| Crystal | Space group | System | Functional | Result |
|---|---|---|---|---|
| IrPd3Cu4 | P4/mmm | - | DFT-PBEsol | lowest optical phonon at the zone centre (negative if imaginary) 59.46 cm⁻¹; resistivity from phonons at 300 K (in the basal plane) 10.93 μΩ cm; resistivity from phonons at 300 K (along c) 19.89 μΩ cm; electron-phonon coupling constant λ 0.323; electrons' mean free path at 300 K 7.952 nm |
| TaSi3Ge4 | Pm | - | PET-OMat-S (machine-learned potential) | lowest optical phonon at the zone centre (negative if imaginary) 30.83 cm⁻¹ |
| WMoRu2 | Pmmm | - | optPBE-vdW | lowest optical phonon at the zone centre (negative if imaginary) 89.90 cm⁻¹ |
| Na2PdH6 | Fm-3m | - | DFT (r2SCAN) | lowest optical phonon at the zone centre (negative if imaginary) 141.7 cm⁻¹; mean electronic relative permittivity 3.302; long-wavelength refractive index (mean over directions) 1.817; birefringence (extraordinary less ordinary index) 0.000 |
| K2TlVSe4 | I-42m | P = 0.5 GPa | DFT-PBEsol | lowest optical phonon at the zone centre (negative if imaginary) 43.19 cm⁻¹ |
| Ti3S3SeTe2 | P31m | - | r2SCAN+D3(BJ) | lowest optical phonon at the zone centre (negative if imaginary) 100.5 cm⁻¹ |
| Au2SbAsS4 | P1 | (010) plane strained biaxially by -2% | DFT-PBEsol | lowest optical phonon at the zone centre (negative if imaginary) 37.28 cm⁻¹ |
| Fe7Mn | Im-3m | - | DFT-PBEsol | lowest optical phonon at the zone centre (negative if imaginary) 179.3 cm⁻¹ |
| Sn2SiGe2 | R3m | - | DFT-PBEsol | lowest optical phonon at the zone centre (negative if imaginary) 29.34 cm⁻¹ |
| Bi2O2S | P-3m1 | +1% biaxial strain in the (0001) plane | DFT-PBEsol | lowest optical phonon at the zone centre (negative if imaginary) 69.34 cm⁻¹ |
| AgCuGa2 | Pmm2 | - | DFT-PBEsol | lowest optical phonon at the zone centre (negative if imaginary) 46.85 cm⁻¹ |
| Ba2H2O2ClBr | P3m1 | - | DFT-PBEsol | lowest optical phonon at the zone centre (negative if imaginary) 22.53 cm⁻¹; mean electronic relative permittivity 2.999; long-wavelength refractive index (mean over directions) 1.732; birefringence (extraordinary less ordinary index) -0.014 |
| BaAg2SnS4 | I222 | - | hybrid DFT (HSE06) | lowest optical phonon at the zone centre (negative if imaginary) 42.60 cm⁻¹ |
| LiMgGaO3 | Imm2 | - | DFT-PBEsol | lowest optical phonon at the zone centre (negative if imaginary) 217.8 cm⁻¹; mean electronic relative permittivity 3.717; long-wavelength refractive index (mean over directions) 1.928 |
| Ba2LuZrO6 | C2/m | - | DFT (r2SCAN) | lowest optical phonon at the zone centre (negative if imaginary) 31.12 cm⁻¹ |
| BaAg5 | F-43m | - | DFT-PBEsol | lowest optical phonon at the zone centre (negative if imaginary) 46.69 cm⁻¹ |
| Sc2C3N6 | R-3c | - | SevenNet-l3i5 (machine-learned potential) | lowest optical phonon at the zone centre (negative if imaginary) 80.57 cm⁻¹ |
| In3AlPAs3 | R3m | - | MACE-MPA-0 (machine-learned potential) | lowest optical phonon at the zone centre (negative if imaginary) 37.48 cm⁻¹ |
| Cs5AgBr4 | I4/mmm | - | PET-MAD-S 1.6 (machine-learned potential) | lowest optical phonon at the zone centre (negative if imaginary) 14.21 cm⁻¹ |
| BaMgGa3 | I-4m2 | - | DFT-PBEsol | lowest optical phonon at the zone centre (negative if imaginary) 79.60 cm⁻¹; resistivity from phonons at 300 K (in the basal plane) 27.51 μΩ cm; resistivity from phonons at 300 K (along c) 44.15 μΩ cm; electron-phonon coupling constant λ 0.444; electrons' mean free path at 300 K 7.143 nm |
| Mo2VSi3 | Amm2 | - | SevenNet-l3i5 (machine-learned potential) | lowest optical phonon at the zone centre (negative if imaginary) -49.30 cm⁻¹ |
| W2VMo | Fm-3m | - | DFT (r2SCAN) | lowest optical phonon at the zone centre (negative if imaginary) 169.8 cm⁻¹ |
| AlIn3P2AsSb | P1 | uniaxial [010] strain of +2%, laterally clamped | MACE-MPA-0+D3(BJ) (machine-learned potential) | lowest optical phonon at the zone centre (negative if imaginary) 60.89 cm⁻¹ |
| CsKWO2F4 | Cm | (001) plane strained biaxially by +1.5% | DFT (r2SCAN) | lowest optical phonon at the zone centre (negative if imaginary) 47.47 cm⁻¹; mean electronic relative permittivity 2.403; long-wavelength refractive index (mean over directions) 1.550 |
| Sc3CoAu2 | P4/mmm | lattice fixed to that of Sc3CoPd2 | SevenNet-0 (machine-learned potential) | lowest optical phonon at the zone centre (negative if imaginary) 48.06 cm⁻¹ |
| NbIrAgAl | F-43m | - | optB88-vdW | lowest optical phonon at the zone centre (negative if imaginary) 95.28 cm⁻¹ |
| Zr2V2CN | P2/m | - | SevenNet-0 (machine-learned potential) | lowest optical phonon at the zone centre (negative if imaginary) 118.3 cm⁻¹ |
| Pd4Ni | I4/mmm | +1% strain applied along the [110] axis | DFT-PBEsol | lowest optical phonon at the zone centre (negative if imaginary) 91.94 cm⁻¹ |
| SnGe8C3 | Pmm2 | - | GFN1-xTB (tight binding) | lowest optical phonon at the zone centre (negative if imaginary) -840.7 cm⁻¹ |
| WMoO6 | R3m | -1% strain applied along the [0001] axis | DFT (r2SCAN) | lowest optical phonon at the zone centre (negative if imaginary) -60.37 cm⁻¹ |
| CrB-type scandium monosilicide | Cmcm | -3% strain applied along the [010] axis | DFT (r2SCAN) | lowest optical phonon at the zone centre (negative if imaginary) 201.3 cm⁻¹ |
| MnNi3Ga2 | P-3m1 | - | SevenNet-0 (machine-learned potential) | lowest optical phonon at the zone centre (negative if imaginary) 79.19 cm⁻¹ |